compound	symmetry	case	functional	remark	surface energy referenced to the bulk and molecular H2 [J/m^2]
SiGe5	I-4m2	(100) slab, 8.0 Å thick hydrogen-passivated film	LDA	-	0.145
Si	Ia-3	(001) surface, 6.7 Å film, hydrogen-capped	PBE	-	0.061
diamond-cubic Ge	-	(001) slab, 4.3 Å thick hydrogen-passivated film	PBE	-	0.595
Si3GeSn2	Imm2	(010) surface, 8.3 Å film, hydrogen-capped	PBE	doubtful: it includes the strain energy of another functional's geometry	0.254
hexagonal diamond Sn	P63/mmc	(0001) surface, 11.3 Å film, hydrogen-capped	PBEsol	-	0.373
Ge5Sn	I-4m2	(100) surface, 4.1 Å film, hydrogen-capped	PBEsol	-	0.363
4H-SiC	P6_3mc	(10-10) slab, 8.0 Å thick hydrogen-passivated film	PBEsol+D3	-	0.083
zinc-blende SiGe	F-43m	(110) slab, 9.8 Å thick hydrogen-passivated film	PBE	-	0.236
Sn2GeSi	R3m	(11-20) surface, 8.6 Å film, hydrogen-capped	LDA	doubtful: it includes the strain energy of another functional's geometry	0.206
Si3Ge2Sn	P3m1	(11-20) surface, 4.1 Å film, hydrogen-capped	LDA	doubtful: it includes the strain energy of another functional's geometry	0.023
SnGe	R-3m	(0001) slab, 21.5 Å thick hydrogen-passivated film	LDA	-	0.304
GeSi3	C2/m	(100) slab, 6.3 Å thick hydrogen-passivated film	PBE	doubtful: it includes the strain energy of another functional's geometry	0.201
SnSi2Ge3	P3m1	(11-20) surface, 4.1 Å film, hydrogen-capped	PBE	-	0.223
SnSi2	Imm2	(010) slab, 18.4 Å thick hydrogen-passivated film	BLYP	-	0.116
SnGeSi4	Imm2	(010) slab, 6.0 Å thick hydrogen-passivated film	PET-MAD-S 1.6 (machine-learned potential)	-	0.244
zinc-blende SnC	F-43m	(110) slab, 3.6 Å thick hydrogen-passivated film	PBE	-	-0.257